First-principles data

According to r2SCAN+U, perovskite YFeO₃ has a single-axis rms displacement u_rms (Y, 0 K) of 0.036 Å, a single-axis rms displacement u_rms (Fe, 0 K) of 0.038 Å and a single-axis rms displacement u_rms (O, 0 K) of 0.055 Å.

According to DFT (r2SCAN), the ytterbium cobalt germanide YbCoGe₂ (Cmcm) has a single-axis rms displacement u_rms (Yb, 0 K) of 0.036 Å, a single-axis rms displacement u_rms (Co, 0 K) of 0.044 Å and a single-axis rms displacement u_rms (Ge, 0 K) of 0.043 Å.

According to DFT (r2SCAN), BaZnBe₂(BO₃)₂F₂ (P-3) has a single-axis rms displacement u_rms (Ba, 0 K) of 0.037 Å, a single-axis rms displacement u_rms (Zn, 0 K) of 0.041 Å, a single-axis rms displacement u_rms (Be, 0 K) of 0.058 Å, a single-axis rms displacement u_rms (B, 0 K) of 0.051 Å, a single-axis rms displacement u_rms (O, 0 K) of 0.055 Å and a single-axis rms displacement u_rms (F, 0 K) of 0.059 Å.

At the DFT (r2SCAN) level, the strontium yttrium aluminum oxide Sr₆Y₂Al₄O₁₅ (C2) shows a single-axis rms displacement u_rms (Sr, 0 K) of 0.043 Å, a single-axis rms displacement u_rms (Y, 0 K) of 0.034 Å, a single-axis rms displacement u_rms (Al, 0 K) of 0.042 Å and a single-axis rms displacement u_rms (O, 0 K) of 0.063 Å.

According to DFT (r2SCAN), La3MnInS7 (P63) has a single-axis rms displacement u_rms (La, 0 K) of 0.038 Å, a single-axis rms displacement u_rms (Mn, 0 K) of 0.051 Å, a single-axis rms displacement u_rms (In, 0 K) of 0.041 Å and a single-axis rms displacement u_rms (S, 0 K) of 0.053 Å.

At the r2SCAN+rVV10 level, ordered Sr₀.₅Ca₀.₅Te (R-3m) shows a single-axis rms displacement u_rms (Sr, 0 K) of 0.045 Å, a single-axis rms displacement u_rms (Ca, 0 K) of 0.055 Å and a single-axis rms displacement u_rms (Te, 0 K) of 0.041 Å.

According to r2SCAN+rVV10, the iron tantalum telluride FeTaTe₃ (P2₁/m) has a single-axis rms displacement u_rms (Fe, 0 K) of 0.045 Å, a single-axis rms displacement u_rms (Ta, 0 K) of 0.033 Å and a single-axis rms displacement u_rms (Te, 0 K) of 0.038 Å.

At the DFT (r2SCAN) level, CaGa2O4 (Fd-3m) shows a single-axis rms displacement u_rms (Ca, 0 K) of 0.045 Å, a single-axis rms displacement u_rms (Ga, 0 K) of 0.038 Å and a single-axis rms displacement u_rms (O, 0 K) of 0.056 Å.

According to DFT (r2SCAN), the silver mercury fluoride AgHgF₄ (I4/mcm) has a single-axis rms displacement u_rms (Ag, 0 K) of 0.040 Å, a single-axis rms displacement u_rms (Hg, 0 K) of 0.034 Å and a single-axis rms displacement u_rms (F, 0 K) of 0.068 Å.

At the r2SCAN+rVV10 level, the lead bismuth selenide Pb₂Bi₂Se₅ (P-3m1) shows a single-axis rms displacement u_rms (Pb, 0 K) of 0.039 Å, a single-axis rms displacement u_rms (Bi, 0 K) of 0.038 Å and a single-axis rms displacement u_rms (Se, 0 K) of 0.045 Å.

At the r2SCAN+rVV10 level, La₂TeS₂ (P-3m1) shows a single-axis rms displacement u_rms (La, 0 K) of 0.037 Å, a single-axis rms displacement u_rms (Te, 0 K) of 0.040 Å and a single-axis rms displacement u_rms (S, 0 K) of 0.052 Å.

At the DFT (r2SCAN) level, intermetallic Hf₂FePtBi₂ (I-42d) shows a single-axis rms displacement u_rms (Hf, 0 K) of 0.030 Å, a single-axis rms displacement u_rms (Fe, 0 K) of 0.039 Å, a single-axis rms displacement u_rms (Pt, 0 K) of 0.029 Å and a single-axis rms displacement u_rms (Bi, 0 K) of 0.029 Å.

At the DFT (r2SCAN) level, the calcium nickel germanide CaNiGe (P4/nmm) shows a single-axis rms displacement u_rms (Ca, 0 K) of 0.051 Å, a single-axis rms displacement u_rms (Ni, 0 K) of 0.050 Å and a single-axis rms displacement u_rms (Ge, 0 K) of 0.043 Å.

At the DFT (r2SCAN) level, intermetallic BaNi₂Al₉ (P6/mmm) shows a single-axis rms displacement u_rms (Ba, 0 K) of 0.042 Å, a single-axis rms displacement u_rms (Ni, 0 K) of 0.040 Å and a single-axis rms displacement u_rms (Al, 0 K) of 0.055 Å.

At the DFT (r2SCAN) level, the iron germanide FeGe₂ (I4/mcm) shows a single-axis rms displacement u_rms (Fe, 0 K) of 0.039 Å and a single-axis rms displacement u_rms (Ge, 0 K) of 0.041 Å.

At the DFT (r2SCAN) level, ordered Mg₀.₅Zn₀.₅SiAs₂ (I-4) shows a single-axis rms displacement u_rms (Mg, 0 K) of 0.059 Å, a single-axis rms displacement u_rms (Zn, 0 K) of 0.049 Å, a single-axis rms displacement u_rms (Si, 0 K) of 0.049 Å and a single-axis rms displacement u_rms (As, 0 K) of 0.042 Å.